DFT-r2SCAN run on orthorhombic BaB₄O₇ (barium tetraborate) (#40) finished: enthalpy of formation = -2.72 eV per atom
r2SCAN+rVV10 run on CaYTe2 (R-3m) finished: enthalpy of formation = -1.72 eV per atom
DFT-PBEsol run on monoclinic WSiO₄ (#12) finished: enthalpy of formation = -2.35 eV per atom
r2SCAN+rVV10 run on rhombohedral BaCaNH (#166) finished: enthalpy of formation = -0.83 eV per atom